| Formula | Space group | Case | Theory | Closest S-Rh contact [angstrom] | Closest S-Si contact [angstrom] | S offset from the closest perfect-lattice Si position (a vacancy) [angstrom] |
|---|---|---|---|---|---|---|
| RhSi | Pnma | S trapped at a vacancy of Si, S next to 6 Rh and 2 Si | r2SCAN | 2.39 | 2.75 | 0.07 |